When rhombohedral Ba2IrI2 in R-3m is calculated with rev-vdW-DF2, the volume is 42.3 Å³/atom.
When Re$_{10}$Ga$_{11}$Si$_{9}$ in P2 is calculated with r2SCAN, the volume is 13.7 Å³/atom.
When Rb$_{2}$MgCl$_{4}$ in I4/mmm is calculated with r2SCAN, the volume is 28.9 Å³/atom.
We ran r2SCAN on Rb$_{2}$Cu$_{9}$S$_{6}$ in Pm and found that its volume is 18.6 Å³/atom.
When Tl$_{2}$ZnSe$_{4}$ in P1 is calculated with vdW-DF-cx, the volume is 25.7 Å³/atom.
When Sr$_{3}$SnS in Pnma is calculated with r2SCAN, the volume is 35.6 Å³/atom.